DFT results

We ran r²SCAN+rVV10 on an Al atom (in C4H10AlO3; bonded to 2 C, and to 2 O of the surface) of the adsorbed product of the step O-AlEt2* + O3 → O-AlEt(CH2CH2-OOOH)* (earlier: AlEt3 monomer binds at O-H and loses Et as C2H6) on silanol-terminated SiO2 (α-cristobalite, (101) face) with 4.9 single ≡Si–OH sites per nm² (coverage 0.61 × 10¹⁴ cm⁻²) (remark: the product may have lower forms) and found that its smallest bonded Al–C distance is 1.96 Å, its maximum Al–C bond length is 1.98 Å, its length of the shortest bond from aluminum to surface oxygen is 1.75 Å, its largest Al(adsorbate)–O(surface) bond distance is 1.99 Å and its vertical distance above the highest heavy atom of the adsorbate-free surface is 0.9 Å.